According to r²SCAN, TaPt2B in P-3m1 has a volume of 13.3 Å³/atom. At the r²SCAN level, BaZrSnO5 in I-4m2 shows a formation energy of -2.91 eV/atom. According to r2SCAN+rVV10, AgHgCl4 in P21/c has a density of 4.90 g/cm³, an energy above competing phases of 26 meV/atom and a cohesive energy of 2.19 eV/atom. At the r²SCAN level, Ag2SiO3 in Aem2 shows a density of 5.78 g/cm³ and an energy above competing phases of 101 meV/atom. Measurements on Ag2SiO3 (orthorhombic, P212121) find a density of 6070 kg/m³. At the r2SCAN+U level, Ba2NiSeO6 in R-3m shows a density of 6.43 g/cm³ and an energy above competing phases of 37 meV/atom. According to r²SCAN, Rh(BF4)F2 in P21/m has a volume of 13.7 Å³/atom. At the r²SCAN level, dilithium oxide(10-11) surface in P-62m shows a surface energy of 0.82 J/m2. At the r2SCAN+rVV10 level, NiScSe in I4/mmm shows a largest atomic moment of 0.69 μB, a magnetisation of 0.00 T and a lead of parallel spins over the best other order of -67 meV per magnetic atom. According to HSE, Fe3AlO6 in R3 has a volume of 9.7 Å³/atom. According to r²SCAN, Bi3OsO7 in P21 has a magnetic moment of 0.00 μB/atom. According to r²SCAN, ScRuN in Ibam has a density of 7.28 g/cm³, an energy above competing phases of 90 meV/atom, a cohesive energy of 6.40 eV/atom and a states at Fermi level of 0.29 per eV per atom. According to r2SCAN+DMFT at 600 K, paramagnetic, TiV2N3 in Immm (double counting: following, bands: r2scan, kelvin: 600) has a paramagnet's gap by DMFT of 0.0 eV. According to r2SCAN+U+rVV10, Co3O2(TeO3) in P-1 has a magnetic moment of 0.00 μB/atom. At the the RPA on a reaction (on r2SCAN's orbitals, with some energies from r2SCAN) level, Sc3PdH4 in P4/mmm (reaction: release_H2) (remark: with the correction of another form of a product) shows an energy to give off H2 by the RPA of 1.86 eV per molecule. At the derived from r2SCAN and from AFQMC on cohesion (with the RPA's size correction) level, Be3WMo2N6 in Cm shows a cohesive energy by AFQMC per volume of 0.642 eV/Å³. At the r2SCAN+rVV10 level, Na15Sn4IO18F2 in P2 shows a shear modulus of 48 GPa and a Young's modulus of 118 GPa. According to r²SCAN, LiMnMoO4F in Cc has a density of 3.66 g/cm³, an energy above competing phases of 43 meV/atom and a cohesive energy of 5.20 eV/atom. At the r2SCAN+rVV10 level, high-pressure delta-divanadium pentoxide shows a shear modulus of 71 GPa and a Young's modulus of 182 GPa. According to r2SCAN+U, YCoB2O6 in C2/c has a density of 5.12 g/cm³ and an energy above competing phases of 61 meV/atom. According to r²SCAN, CoAl2 in Fm-3m has a shear modulus of 55 GPa and a Young's modulus of 145 GPa. At the r2SCAN, at 300 K with vibrations level, InAl(BO3)2 in R-3 shows a volume at 300 K with vibrations by r2SCAN of 9.22 Å³ per atom. At the r²SCAN level, Sr4O3 in Pm-3m shows a density of 4.61 g/cm³, an energy above competing phases of 122 meV/atom, a cohesive energy of 4.67 eV/atom and a states at Fermi level of 0.11 per eV per atom. According to r²SCAN, Nb5Co4Ge in C2/m has a volume of 14.4 Å³/atom. According to r²SCAN, La3Au5Si2 in Cm has a volume of 23.2 Å³/atom.